First-principles data

Q: What does rev-vdW-DF2 on r²SCAN+rVV10 geometries give for one HF molecule on free-standing graphene with a trivacancy (remark: r2SCAN+rVV10 missed its lab check on the few such cases measured; bonds of the sheet break open; one such state, which may not be the lowest)?
A: The reaction energy for dissociative chemisorption from the gas phase is -1.77 eV.